Simulation summary

We ran r²SCAN with HSE06 band edges on interstitial Cl in MgZnO2 (No. 26) (ordered alloy) (remark: a lower state may be missing; a charge may not be stable; the guest may have taken a host atom's site) and found that its zero phonon line (hole capture at charge -1) is 2.34 eV, its relaxation energy (hole capture at charge -1) is 0.67 eV and its classical barrier to nonradiative capture (hole capture at charge -1) is 1.05 eV.
When an ordered monolayer of the phosphonic acid C18H39O3P (R-PO(OH)2 → RPO3H* + H*, R = octadecyl, H* on a surface anion) on pristine (110) surface of rutile GeO2 (grafting density 4.2 molecules/nm², 3 per simulation cell) is calculated with optB88-vdW on rev-vdW-DF2 geometries (remark: this kind of calculation missed its lab check; sensitive to the slab's thickness; such changes were mostly too negative; not every molecule is bonded to the surface; protons moved, so the layer isn't quite the equation's product), the change in work function on coating (the step in the vacuum level, with no band bending) is -2.70 eV.
We ran LAK on r²SCAN geometries on an O atom (bonded to 2 In and 1 Ga; 2.97 Å from the defect) at interstitial H (charge +1; as a hydroxyl; nearest metals In at 2.7 Å, Zn at 2.7 Å, Zn at 2.8 Å, In at 2.8 Å and In at 2.9 Å) in non-crystalline In–Ga–Zn oxide with [In]:[Ga]:[Zn] = 4:1:1 (remark: such values missed their lab check; a learned potential made the glass) and found that its quadrupole coupling C_Q of ¹⁷O is 4.57 MHz.
When near-interface oxygen vacancy in a-La2O3/a-HfO2 (0.5 Å into the amorphous La2O3 from interface 1, total charge 0, reaction: the O vacancy + H2 → 2 H on its cations) is calculated with RPBE (remark: one path at one site in one model; the start was held apart, and is no minimum; the H2 is bound to the site; a doubtful saddle; no saddle lies above both ends; not checked against measurements), the forward barrier is 0.00 eV.
We ran B2GP-PLYP-D3(BJ)//ωB97X-D3(BJ) on the gas-phase dissociative ionization e⁻ + Mg(NH2)(NHtBu) → Mg(NHtBu) + NH2⁺ + 2 e⁻ (remark: not checked against measurements) and found that its thermochemical threshold energy at 0 K is 14.64 eV.
We ran PBE0-D3(BJ) on r²SCAN+rVV10 geometries on one Ne atom in amorphous Al3O3N (at one cell's bottleneck, in a ring of 5 Al, 1 N and 4 O atoms, centred 1.61 Å from the nearest atom of the undisturbed glass, closest contact Ne to O 2.12 Å) (remark: not checked against measurements; a learned potential made the glass) and found that its barrier to permeation (highest point of the easiest path through the glass, relative to the free gas) is 3.09 eV and its barrier to diffusion (highest point of the easiest path through the glass, relative to the lowest site) is 2.84 eV.
We ran rev-vdW-DF2//r²SCAN+rVV10 on the etch step (*O)3SiBr + HF(g) + H2O(g) → (*O)2SiBrF + *OH + H2O(g) (HF breaking the Si-O back bond, with H2O as the proton's relay) on α-cristobalite SiO2(101) slab terminated by 4.9 single Si–OH groups per nm² of surface (supercell cross-section 1.63 nm²) (remark: r2SCAN+rVV10 missed its lab check on barriers) and found that its transition-state energy (relative to the separated reactants) is 0.20 eV.
When single Re atom on free-standing ML 1H-WS2 with a pair of nearest-neighbour vacant S columns is calculated with rev-vdW-DF2 on r²SCAN+rVV10 geometries (remark: not checked against measurements; a trap on the path costs more to leave; leaving the opening costs more), the barrier to pass through the sheet from where it lands is 1.67 eV.
When Mg on Al's site next to a vacancy of N in wurtzite AlN (P63mc) (charge -1, spin 1/2, about Cs symmetry, nucleus: Al with 3 N at 1.90 Å, with the most spin) is calculated with DD-PBE0 on HSE06 geometries (remark: the isotropic part lacks core polarization), the isotropic ²⁷Al hyperfine coupling a is 412 MHz and the axial ²⁷Al hyperfine coupling b (A∥ = a + 2b) is 26.6 MHz.
When the ligand-exchange pathway from TaI5 + BCl3 to TaClI4 + BCl2I in the gas phase is calculated with PW6B95-D3(BJ)//ωB97X-D3(BJ) (remark: not checked against measurements), the transition-state enthalpy at 298 K (relative to the separated reactants, singlet path, step 1 of 2) is -3.2 kJ/mol.
We ran r²SCAN+rVV10 on ZrO2 with the monoclinic P21/c structure and dual cation substitution by Ba (6.25%) and Nb (12.5%) (zero external stress, random alloy modelled by one Zr26Nb4Ba2O64 SQS) (remark: not checked against measurements) and found that its energy relative to the polar Pca21 phase is -39.9 meV per formula unit.
When substitutional La on the C site in Si2CN4 (silicon carbodiimide nitride) (No. 41) is calculated with DD-RSH-CAM (remark: less sure for a partly filled d or f shell; the carriers may be the host's own; a charge may not be stable; this method missed its lab check), the transition level above valence band (-1/-2) is 5.56 eV and the transition level below conduction band (-1/-2) is 1.90 eV.
We ran PBEsol on the step edge parallel to [-12-10] between (10-10) terraces of Co (cobalt) (No. 194) (one-layer step derived from non-reconstructed vicinal (40-41), 15.8 Å terraces capped by a narrowly spaced plane pair, second most energetically favorable edge termination at the PBEsol level, its lowest-coordination site being Co with 6 nearest neighbors) (remark: the same calculation in r2SCAN+rVV10 missed its lab check) and found that its step formation energy per period is 685 meV and its step formation energy per length is 279.1 meV/Å.
When Pd on Hf's site in HfZrO4 (P21) (an ordered alloy, with the pure elements as reservoirs) is calculated with HSE06 (remark: a hybrid suits this metal reservoir poorly; not checked against measurements), the formation energy with Fermi level at valence band top (charge -2) is 15.93 eV, the formation energy with Fermi level at valence band top (charge -3) is 19.71 eV and the formation energy with Fermi level at valence band top (charge -4) is 24.09 eV.
We ran HSE06 ΔSCF on r²SCAN+rVV10 geometries on an F atom (bonded to Si of the surface; one of 2 alike) of reacted F2 (split into 2 × F (on Si)) on Si0.5Ge0.5(100)-p(2×2) (clean, asymmetric-dimer model) (coverage = 0.82/nm2) (remark: not checked against measurements; one random arrangement of the alloy; other products may be lower) and found that its core-level F 1s binding-energy shift (relative to F bonded to F in gaseous F2) is -6.80 eV.
We ran PBE0-D3(BJ)//ωB97X-D3(BJ) on the reactant complex (RC) for the ligand-exchange reaction ReCl5 + Al(CH3)3 → Re(CH3)Cl4 + Al(CH3)2Cl in the gas phase (2S+1 = 3) (remark: not checked against measurements; strong spin-orbit coupling is left out) and found that its enthalpy at 298 K relative to the separated reactants is -36.2 kJ/mol.